DFT results

| Compound | Symmetry | Method | Magnetic moment [μ_B/atom] |
|---|---|---|---|
| Mg3WN4 | Pmc21 | r²SCAN+rVV10 | 0.00 |
| Tl13Sb5O2 | P-1 | r²SCAN+rVV10 | 0.00 |